First-principles data

- Mo(110), with half a layer of O in threefold hollows (2×1), etch step HF(g) → F (on 2 Mo) + H (on 1 O) (HF splitting its H-F bond, starting over Mo and O), 1.12 nm² cell: r2SCAN+rVV10 fluorine-hydrogen distance in the transition-state geometry, for the bond that breaks 1.11 Å, lower bound on the barrier's imaginary frequency along the reaction coordinate at the transition state 432 1/cm
- clean anatase TiO₂ (101) slab, etch step HF(g) → F (on 1 Ti) + H (on 1 O) (HF splitting its H-F bond, starting over Ti and O), 1.16 nm^2 surface supercell: r2SCAN+rVV10 fluorine-hydrogen distance in the transition-state geometry, for the bond that breaks 1.16 Å, lower bound on the barrier's imaginary frequency along the reaction coordinate at the transition state 773 1/cm